Simulation summary

Cl8 Hg2 Pd1 Tl2 in C2/m, #12, Ca substituting for Tl, 1 in 4
functional: r2SCAN
net μ_spin per cell: 0.998 Bohr magnetons

Ba2 La1 O6 Ru1 in R-3, #148, As substituting for O, 1 in 18
functional: PBEsol
remark: not the ground state
net μ_spin per cell: 8 Bohr magnetons
maximum local spin moment: 1.543 Bohr magnetons

NiS6F2 in C2/m, Co substituting for Ni, 1 in 4
functional: r2SCAN+rVV10
remark: not the ground state
net μ_spin per cell: 9 Bohr magnetons
maximum local spin moment: 2.648 Bohr magnetons

Cs2 F4 V1 in I4/mmm, #139, Cl substituting for F (next to 1 V), 1 in 20
functional: PBEsol+U
remark: not the ground state
net μ_spin per cell: 15 Bohr magnetons
maximum local spin moment: 2.747 Bohr magnetons